Calculated properties

Crystal, Space group, Case, Theory, Computed electronic band gap [eV], experiment
Hf3ZrO8, I-42m, "+3% biaxial strain in the (100) plane, other dimensions held", PBE, 4.28, -
B1 KBr, -, -, GW (G₀W₀@PBE), 7.17, band gap 7.5 eV